Within r2SCAN meta-GGA, Ca$_{2}$Pd$_{4}$GeSb$_{3}$ [#115] is found to have a shear modulus of 14.0 GPa, a Young's modulus of 39.9 GPa, a Poisson ratio of 0.42, a density of 7.24 g/cm³, a hydrostatic bulk modulus of 85.0 GPa and a universal anisotropy index of 0.26. Within r2SCAN+rVV10, BaRh2Sb [R-3m] is found to have a shear modulus of 28.0 GPa, a Young's modulus of 74.4 GPa, a Poisson ratio of 0.33, a density of 7.95 g/cm³, a hydrostatic bulk modulus of 68.9 GPa and a universal anisotropy index of 2.2. Within r2SCAN meta-GGA, In2GaF8 [C2/m] is found to have a shear modulus of 34.6 GPa, a Young's modulus of 93.6 GPa, a Poisson ratio of 0.35, a density of 5.47 g/cm³, a hydrostatic bulk modulus of 105 GPa and a universal anisotropy index of 3.1. PtCuAu$_{2}$ [#123] was studied in r2SCAN meta-GGA, where its shear modulus equals 35.7 GPa, its Young's modulus equals 100 GPa, its Poisson ratio equals 0.41, its density equals 17.4 g/cm³, its hydrostatic bulk modulus equals 181 GPa and its universal anisotropy index equals 1.9.